| Crystal | Symmetry | Case | Method | Result |
|---|---|---|---|---|
| Sc4Ag4AlGa3 | Imm2 | - | optPBE-vdW | D(E) averaged from about 0.4 eV below to about 0.4 eV above E_F 0.688 states/eV per atom |
| Ti4AlBi | C2/m | - | HISS | D(E) averaged from about 0.4 eV below to about 0.4 eV above E_F 0.559 states/eV per atom |
| W3Te4 | P6_3/m | +3% uniaxial strain along [1-100] | LDA | D(E) averaged from about 0.4 eV below to about 0.4 eV above E_F 0.568 states/eV per atom; elastic strain energy 5.681 meV atom⁻¹; σ_uniaxial (tensile > 0) 2.478 GPa |
| Ga5AlP4Bi2 | Pmm2 | - | PBEsol | D(E) averaged from about 0.4 eV below to about 0.4 eV above E_F 0.070 states/eV per atom; arithmetic mean of the Voigt and Reuss shear moduli 36.22 GPa; Young's modulus (Voigt–Reuss–Hill average) 91.73 GPa; Voigt-Reuss-Hill Poisson ratio ν_VRH 0.266; polycrystalline longitudinal sound velocity 4.586 km s⁻¹; v_t (polycrystal) 2.588 km s⁻¹ |